Q: What does HSE06 give for Pb4Zn4Se7Te (P3m1)?
A: The calculated band gap is 0.47 eV.